At the DFT (r2SCAN) level, YRh3B2 (P6/mmm) shows an average DOS within approximately ±0.4 eV of the Fermi level of 0.358 states/eV per atom. According to DFT-PBEsol, Ti5AlPb2 (I4/mcm) has an average DOS within approximately ±0.4 eV of the Fermi level of 1.136 states/eV per atom. According to hybrid DFT (HSE06), silver-site lithium (LiAg) in PdAu4Ag4 (I4/mmm) (1 in 12) has an average DOS within approximately ±0.4 eV of the Fermi level of 0.186 states/eV per atom. At the DFT (r2SCAN) level, a neutral Cs vacancy in Cs2ThCl6 (P-3m1) (27-atom cell, from the pure elements) shows a formation energy of 6.31 eV. According to HISS, Ni3Si (Pm-3m) has an average DOS within approximately ±0.4 eV of the Fermi level of 0.395 states/eV per atom. According to r2SCAN0, cadmium-site zinc (ZnCd) (site 3 of 4) in Cd4Hg3Te7 (C2) (1 in 8) has a calculated widest band gap in the vicinity of the Fermi level of 1.543 eV and a calculated energy of the lowest unoccupied state relative to the highest occupied state of 1.543 eV. According to SevenNet-0 (machine-learned potential), Hf3PTe3 (P2_1/m) has an average volume per atom of 24.8 Å³ per atom. According to DFT-PBEsol, Mn substituting for Co in Ir3Co (Imm2) (1 in 9) has a unit-cell parameter a of 2.694 Å, a b lattice parameter of 8.554 Å, a lattice parameter c of 4.633 Å, a mean distance between the dopant and its 12 nearest neighbours of 2.660 Å and a relative change in volume per atom of -0.071 %.